DFT results

Within r2SCAN meta-GGA, RaAg2Au4 (space group C2/c) is found to have a volume of 22.7 Å³/atom.